{"compound": "AgO8Ta3", "space_group": "P21/c, No. 14", "method": "r²SCAN", "hole mass (along a) [m_e]": 3.1, "hole mass (along b) [m_e]": 5.0}
{"compound": "O4PRbSn", "space_group": "P21/m, No. 11", "method": "r²SCAN", "hole mass (along a) [m_e]": 1.6, "hole mass (along b) [m_e]": 5.3}
{"compound": "C26H30O10", "space_group": "P-1, No. 2", "method": "r²SCAN+rVV10", "hole mass (along a) [m_e]": 2.5, "hole mass (at 2° from [01−1]) [m_e]": 37}
{"compound": "CaSe2", "space_group": "C2/c, No. 15", "method": "r²SCAN+rVV10", "hole mass (at 4° from a) [m_e]": 0.64, "hole mass (along b) [m_e]": 1.1, "hole mass (at 4° from the normal to the ab plane) [m_e]": 1.5}